Simulation summary

Crystal, Space group, Case, Functional, Isomer shift against InSb (Sb) [mm/s], Quadrupole coupling (Sb) [mm/s], Field gradient Vzz (Sb) [×10²¹ V/m²], Field gradient's asymmetry (Sb)
PtInSb, P4/nmm, 121Sb Mössbauer resonance, DFT (r2SCAN), -2.12, 2.18, -4.96, 0.00
Y3ScSb2, Ibam, 121Sb Mössbauer spectrum, r2SCAN+rVV10, 2.00, -1.34, 3.05, 0.59